Calculated properties

formula, space group, case, functional, γ_surf [J m-2]
Sr4Tc5O15(01-12) surface, R-3m, -, r2SCAN, 1.14
Mn3O2Te, Ibam, (011) surface, r2SCAN, 0.16
BeB4O6(OH)2, P21, (10-1) surface, r2SCAN, 0.73
K4MnGa3O8(OH)4, P-4, "(001) surface, no spin", r2SCAN, 0.12